First-principles data

thorium tin oxide (ThSn2O6) (space group C2/m) was studied in DFT-r2SCAN, where its computed min. direct gap equals 3.57 eV.

LiYAsH (space group P-6m2) was studied in DFT-r2SCAN, where its cell volume per atom equals 14.5 Å^3/atom.